Calculated properties

compound, symmetry, case, theory, remark, substitution energy [eV]
Hf1 N2 Sc1, "P4/mmm, #123", "Hf-site Zr, 1/8 substitution", SevenNet-l3i5 (machine-learned potential), -, 0.23
Ba1 P4 Pd2, "I4/mmm, #139", "P-site S, 1/16 substitution", WC, -, 0.38
Ca3 Mg1 O4, "Pmmm, #47", "Mg-site Zn, 1/4 substitution", LDA, doubtful: it includes the strain energy of another functional's geometry, 2.59
La4 Mg3 Y1, "P4/mmm, #123", "Y-site Lu, 1/4 substitution", GGA-PBEsol, -, 0.07
Al1 Ni2 Ti1, "P63/mmc, #194", "Al-site Zn, 1/8 substitution", HSE06, -, 1.29
Cu1 Ga1 Zr1, "P-6m2, #187", "Zr-site Sc (site 1 of 2), 1/12 substitution", BEEF-vdW, -, -0.12
Li2LaBiSe4, P2/m, "P substituting for Se (next to 2 Bi, 1 La and 3 Li), 1 in 16", PET-OMat-S (machine-learned potential), -, 1.89
B2 TiRu, "Pm-3m, #221", "Ru-site Hf, 1/16 substitution", HSE06, -, 4.14